At the r²SCAN level, cubic Co3Se4 shows an elastic constant C11 of 146 GPa, an elastic constant C12 of 61.1 GPa and an elastic constant C44 of 54.7 GPa. According to r2SCAN+U, CoFe(PO4)2 in P2_1/m has an elastic constant C11 of 139 GPa, an elastic constant C12 of 6.1 GPa, an elastic constant C13 of 56.5 GPa, an elastic constant C22 of 129 GPa, an elastic constant C23 of 3.2 GPa and an elastic constant C33 of 173 GPa.